Simulation summary

[PBEsol] scheelite-type CaMoO4 [I41/a], -2% biaxial strain in the (001) plane: lowest optical phonon at the zone centre (negative if imaginary) = 94.53 cm⁻¹, mean electronic relative permittivity = 4.141, long-wavelength refractive index (mean over directions) = 2.035, birefringence (extraordinary less ordinary index) = 0.022 [experiment: unstrained CaMoO4 (powellite, I41/a): refractive index 1.97 (at 589 nm, anisotropic crystal), size of the birefringence 0.011 (at 589 nm)]
[HSE06] monoclinic MgZn2SeTeS [Cm]: volume = 25.0 Å³ per atom